When Mn7Sn (space group Fm-3m, No. 225) is calculated with PBEsol (remark: doubtful), the cell volume per atom is 12.2 Å^3/atom.
When CeNiMg (space group P-62m, No. 189) is calculated with SevenNet-l3i5 (machine-learned potential), the frequency of the lowest Γ-point optical mode (negative values denote imaginary frequencies) is 67.37 1/cm.
We ran r2SCAN on CoPtV2Si4 (space group Pm, No. 6) (remark: doubtful: it relaxed to a cell whose proportions differ from the given one's by over 8%) and found that its net magnetization is 0.09 μ_B/atom.
We ran HSE06 on V3WC4 (space group P4/mmm, No. 123) and found that its near-Fermi-level density of states (DOS, window half-width ≈ 0.2 eV) is 0.423 states/eV per atom, its C11 is 691.8 GPa, its C12 is 237.5 GPa, its C13 is 159.2 GPa and its C44 is 216.4 GPa.
We ran PBEsol on Mn3B4 (space group Immm, No. 71) (at 8 GPa) and found that its net magnetization is 0.61 μ_B/atom.
When Ni5Cu2Au2 (space group Immm, No. 71) (+2% biaxial strain in the (001) plane) is calculated with PBEsol, the cell volume per atom is 12.4 Å^3/atom.
When HNiOCl (space group Cm, No. 8) (spins up-up-down) is calculated with BLYP, the maximum spin magnetic moment on a single atom is 1.519 Bohr magnetons and the total energy relative to the ferromagnetically initialised calculation is -8.119 meV per Ni atom.
When Al2B3As3Sb2 (space group Imm2, No. 44) (+3% uniaxial strain along [010]) is calculated with vdW-DF-cx, the near-Fermi-level density of states (DOS, window half-width ≈ 0.2 eV) is 0.112 states/eV per atom.